Simulation summary

crystal & system & functional & remark & result \\
\hline
InGaZnO$_4$ (amorphous) & Ga atom (bonded to 4 O at 1.83 to 1.91 Å), sample 2, generated by quenching, no defect introduced & LAK on r2SCAN geometries & such values missed their lab check; a learned potential made the glass & ⁷¹Ga QCC (C_Q) 16.6 MHz \\
amorphous oxide with a metal composition of In:Ga:Zn = 4:1:1 & Ga atom (bonded to 4 O at 1.79 to 1.87 Å), sample 1, generated by quenching, no defect introduced & r²SCAN & such values missed their lab check; a learned potential made the glass & ⁷¹Ga QCC (C_Q) 12.9 MHz; EFG asymmetry parameter η 0.47 \\
Ga$_2$O$_3$ (amorphous) & Ga atom (bonded to 4 O; 3.23 Å from the defect) at an O vacancy holding two H (charge +2; as one H on metal and a hydroxyl; the missing O was bonded to 3 Ga; nearest metals Ga at 1.8 Å, Ga at 1.9 Å, Ga at 2.4 Å, Ga at 3.1 Å and Ga at 3.5 Å) & r²SCAN & such values missed their lab check; a learned potential made the glass & ⁷¹Ga QCC (C_Q) 14.2 MHz; EFG asymmetry parameter η 0.58 \\
amorphous oxide with a metal composition of In:Ga:Zn = 2:1:1 & Ga atom (bonded to 4 O at 1.80 to 1.90 Å), sample 3, generated by quenching, no defect introduced & r2SCAN with semicore states & such values missed their lab check; a learned potential made the glass & ⁷¹Ga QCC (C_Q) 19.0 MHz \\
a-Ga-Zn-O (cation ratio Ga:Zn = 1:2) & Ga atom (bonded to 4 O; 3.53 Å from the defect) at interstitial H (charge -1; as H on metal; nearest metals Ga at 1.5 Å, Zn at 2.2 Å, Zn at 2.3 Å, Zn at 2.9 Å and Zn at 3.4 Å) & LAK on r2SCAN geometries & such values missed their lab check; a learned potential made the glass; usually not the lowest form at this charge & ⁷¹Ga QCC (C_Q) -13.1 MHz \\
amorphous In-Ga-Zn oxide (In:Ga:Zn = 2:2:1) & Ga atom (bonded to 4 O at 1.82 to 1.88 Å) (the higher in coupling of 2 such), defect-free, quenched sample 8 & HSE06 on r2SCAN geometries & such values missed their lab check; a learned potential made the glass & ⁷¹Ga QCC (C_Q) 19.2 MHz \\
a-In-Ga-O (cation ratio In:Ga = 3:1) & Ga atom (bonded to 4 O; 3.91 Å from the defect) at an O vacancy (charge 0; the missing O was bonded to 4 In; nearest metals In at 1.8 Å, In at 2.2 Å, In at 2.3 Å, In at 2.4 Å and Ga at 3.6 Å) & HSE06 on r2SCAN geometries & such values missed their lab check; a learned potential made the glass & ⁷¹Ga QCC (C_Q) 18.8 MHz \\
a-Ga-Zn-O (cation ratio Ga:Zn = 5:1) & Ga atom (bonded to 5 O at 1.82 to 2.17 Å), sample 1, generated by quenching, no defect introduced & r²SCAN & such values missed their lab check; a learned potential made the glass & ⁷¹Ga QCC (C_Q) -17.5 MHz; EFG asymmetry parameter η 0.81 \\
a-In-Ga-O (cation ratio In:Ga = 1:1) & Ga atom (bonded to 4 O at 1.80 to 1.89 Å), sample 3, generated by quenching, no defect introduced & r2SCAN with semicore states & such values missed their lab check; a learned potential made the glass & ⁷¹Ga QCC (C_Q) -19.3 MHz \\